Simulation summary

At the DFT (PBE) level, MoWN (110) (space group I41md, #109) (d_slab = 7.5 Å) shows a surface energy of 2.71 J/m2.

At the DFT (PBEsol) level, MoHfSi (010) (space group Pnma, #62) (d_slab = 6.9 Å) shows an average nearest-neighbor distance of 2.554 Å, a film thickness measured between the outermost atomic centers of 5.459 Å and a minimum nearest-neighbour distance of 2.482 Å.

According to PBE+D3(BJ), a free-standing 2D crystal of HgCdCl4 (space group C2/m, #12) (2-layer) has an EA of 5.07 eV.

At the HSE03 level, substitutional P on the S site (P_{S}) (site 1 of 3) in W2S3Se (space group P3m1, #156) (16.7% P-doped) (remark: doubtful: the step to a band edge, which was taken from another method's bands, may not hold here) shows a computed HOMO-LUMO gap of 0.000 eV.